[LDA] wurtzite MgTe (P63mc), Ir substituting for Mg, 2.78% Ir: net spin magnetization integrated over the cell = 3 μB, largest on-site spin moment = 1.710 μB
[r2SCAN+D3(BJ)] In3GaTeSe3 (R3m), Si substituting for Ga, 1 in 4 (remark: doubtful: the moment doesn't fit the electron count, so bands are partly filled on this k-mesh): net spin magnetization integrated over the cell = 0.778 μB, largest on-site spin moment = 0.100 μB
[optB88-vdW] CsAcTe2 (R-3m, No. 166), Sb_Te, 25% Sb doping (remark: doubtful: the moment doesn't fit the electron count, so bands are partly filled on this k-mesh): net spin magnetization integrated over the cell = 0.556 μB, largest on-site spin moment = 0.166 μB
[GGA-PBEsol] Pb8SSe6Te (Cmmm, No. 65), neutral Te_Pb (next to 6 Se), 32-site supercell (remark: doubtful): net spin magnetization integrated over the cell = 0.325 μB, largest on-site spin moment = 0.107 μB
[r²SCAN] spinel Mg2GeO4, Pd_Ge, substitution level 1/8: net spin magnetization integrated over the cell = 4 μB, largest on-site spin moment = 1.683 μB
[SCAN+rVV10] CuInAl4O8 (F-43m, No. 216), neutral Cu_In, 56-site supercell: net spin magnetization integrated over the cell = 2 μB, largest on-site spin moment = 0.357 μB
[GAM] clinopyroxene CoGeO3, neutral Ge_Co (site 2 of 2), 40-site supercell: net spin magnetization integrated over the cell = 21 μB, largest on-site spin moment = 2.615 μB
[rVV10] In2Te5 (P1), C substituting for In (site 2 of 2), 1 in 8 (remark: doubtful): net spin magnetization integrated over the cell = 0.333 μB, largest on-site spin moment = 0.044 μB
[GGA-PBEsol] hexagonal YGaO3 (P63cm, No. 185), Se_Ga, substitution level 1/6: net spin magnetization integrated over the cell = 1 μB
[PBEsol+SOC] B1 CdS, Sc_Cd, substitution level 1/16 (remark: doubtful): net spin magnetization integrated over the cell = 0.445 μB, largest on-site spin moment = 0.017 μB
[MS1] MgTiCu4 (P4/mmm), neutral Cu vacancy (14-fold site), 24-atom cell (remark: doubtful): net spin magnetization integrated over the cell = 3.379 μB
[r²SCAN] chalcopyrite CuInS2 (I-42d, No. 122), Rh_Cu, substitution level 1/8: net spin magnetization integrated over the cell = 2.074 μB, largest on-site spin moment = 1.243 μB
[r2SCAN+rVV10] AgBC4N4 (P-43m, No. 215), Zr_Ag, substitution level 1/4: net spin magnetization integrated over the cell = 1 μB, largest on-site spin moment = 0.317 μB
[r²SCAN] scheelite-type SrMoO4, Cd_Mo, substitution level 1/4: net spin magnetization integrated over the cell = 4 μB, largest on-site spin moment = 0.728 μB
[N12] ZrGeO4 (C2/c, No. 15), Fe_Zr, substitution level 1/4: net spin magnetization integrated over the cell = 4 μB, largest on-site spin moment = 3.227 μB
[GGA-PBEsol] ScAgSn2Se4 (P2/m, No. 10), Mn_Ag, substitution level 1/4 (remark: doubtful: the moment doesn't fit the electron count, so bands are partly filled on this k-mesh): net spin magnetization integrated over the cell = 5.073 μB, largest on-site spin moment = 4.221 μB
[r2SCAN+D3(BJ)-ATM] La3NTe3 (C2/m, No. 12), C_N, substitution level 1/4: net spin magnetization integrated over the cell = 1 μB, largest on-site spin moment = 0.273 μB
[r2SCAN+D3(BJ)-ATM] Mg6VZnO8 (P4/mmm, No. 123), neutral v_Mg (site 3 of 3), 32-site supercell: net spin magnetization integrated over the cell = 4 μB, largest on-site spin moment = 1.608 μB
[r²SCAN] Ba6S5Te (C2/m, No. 12), Bi_Te, substitution level 1/4: net spin magnetization integrated over the cell = 1 μB, largest on-site spin moment = 0.567 μB
[r²SCAN] K2TeBr4I2 (C2/m, No. 12), neutral V_I, 36-site supercell: net spin magnetization integrated over the cell = 1 μB, largest on-site spin moment = 0.345 μB
[LDA] Cu2Al2SSe3 (C2), Sb substituting for Se (site 2 of 2), 1 in 18 (remark: doubtful: the moment doesn't fit the electron count, so bands are partly filled on this k-mesh): net spin magnetization integrated over the cell = 0.808 μB, largest on-site spin moment = 0.123 μB
[GGA-PBEsol] spinel Ni2GeO4, Nb_Ge, substitution level 1/4: net spin magnetization integrated over the cell = 15 μB, largest on-site spin moment = 1.509 μB
[r²SCAN] MnO (R-3m), Bi substituting for Mn, under -3.6% of biaxial strain in the (0001) plane, 1 in 14 (remark: doubtful: the moment doesn't fit the electron count, so bands are partly filled on this k-mesh): net spin magnetization integrated over the cell = 5.435 μB, largest on-site spin moment = 4.393 μB
[GGA-PBEsol] GaAl5N4P2 (Cm, No. 8), Ge_P (site 2 of 2), substitution level 1/8 (remark: doubtful): net spin magnetization integrated over the cell = 0.406 μB, largest on-site spin moment = 0.076 μB
[r2SCAN+rVV10] rhombohedral CdSnO3, Ru_Sn, substitution level 1/8: net spin magnetization integrated over the cell = 2.074 μB, largest on-site spin moment = 1.588 μB
[rVV10] HfGeO4 (I41/amd, No. 141), neutral H_i, 36-site supercell: net spin magnetization integrated over the cell = 1.001 μB, largest on-site spin moment = 0.270 μB
[r2SCAN+rVV10] SrMnTeO6 (P312), neutral Mn interstitial, 27-atom cell: net spin magnetization integrated over the cell = 16 μB, largest on-site spin moment = 4.071 μB
[DSH] Zn3Al2Se6 (R3, No. 146), Bi_Se (site 1 of 4), substitution level 1/24: net spin magnetization integrated over the cell = 1 μB, largest on-site spin moment = 0.317 μB
[GGA-PBEsol] In5Ga2As7 (R3m, No. 160), neutral V_In (site 2 of 5), 42-site supercell (remark: doubtful: it relaxed to a cell whose proportions differ from the given one's by over 8%): net spin magnetization integrated over the cell = 0.706 μB, largest on-site spin moment = 0.061 μB
[r²SCAN] YVO4 (I41/amd), Ge substituting for V, 1 in 6: net spin magnetization integrated over the cell = 1.001 μB, largest on-site spin moment = 0.170 μB
[LDA] ordered Sn0.25Ge0.125Si0.625 (Cmm2, No. 35), neutral V_Ge, 32-site supercell (remark: doubtful): net spin magnetization integrated over the cell = 0.190 μB, largest on-site spin moment = 0.056 μB
[LDA] Rb4IrO4 (C2/m, No. 12), neutral O_i, 36-site supercell (remark: doubtful: the moment doesn't fit the electron count, so bands are partly filled on this k-mesh): net spin magnetization integrated over the cell = 11.69 μB, largest on-site spin moment = 1.496 μB